{"formula": "Ag3RhCl8", "sg": "C222", "xc": "r2SCAN+rVV10", "nearest neighbours (Rh–Cl) [Å]": 2.34, "nearest neighbours (Ag–Cl) [Å]": 2.45}
{"formula": "La3RhAl3Si2", "sg": "P-62m", "xc": "DFT (r2SCAN)", "remark": "metallic, and in good metals electrons carry most of the heat", "bulk over shear modulus": 1.76, "longitudinal sound speed [km/s]": 5.09, "transverse sound speed [km/s]": 2.90, "mean sound speed [km/s]": 3.22, "Debye temperature [K]": 341, "minimum lattice thermal conductivity [W/(m K)]": 0.77}
{"formula": "Mg2Rh5GeP2", "sg": "P4/mbm", "xc": "DFT (r2SCAN)", "nearest neighbours (Rh–P) [Å]": 2.32, "nearest neighbours (Mg–P) [Å]": 2.61, "nearest neighbours (Rh–Ge) [Å]": 2.64}
{"formula": "Nb2Ru3Al", "sg": "Cmmm", "xc": "DFT (r2SCAN)", "volume [Å³/atom]": 14.9}
{"formula": "Li7Ti5O12", "sg": "P1", "xc": "r2SCAN+U", "mean electron effective mass [m_e]": 5.00}
{"formula": "La3Au2Al7", "sg": "R-3m", "xc": "DFT (r2SCAN)", "formation energy [eV/atom]": -0.64}
{"formula": "K2PaWO6", "sg": "Fm-3m", "xc": "DFT (r2SCAN)", "colour CIELAB (L*)": 33, "colour CIELAB (a*)": -1, "colour CIELAB (b*)": -8, "colour CIELAB (C*)": 8}
{"formula": "C13H11Cl2NO2S", "sg": "P-1", "xc": "r2SCAN+rVV10", "hole mass (at 10° from a) [m_e]": 5.5, "hole mass (at 18° from [01−1]) [m_e]": 14}